Simulation summary

FePdNi2 in P4/mmm, neutral Ni antisite on the Fe site, 32-atom cell by r2SCAN => density of states within about 0.4 eV of the Fermi level 0.719 states/eV per atom, spin polarisation near the Fermi level -62.25 %, net spin moment of the cell 38.08 μB, largest spin moment on one atom 3.301 μB
cubic cobalt zirconium hexafluoride in Fm-3m by r2SCAN (remark: doubtful: the cells may be in different spin or electronic states, so their differences needn't come from the stated change) => density of states within about 0.4 eV of the Fermi level 0.516 states/eV per atom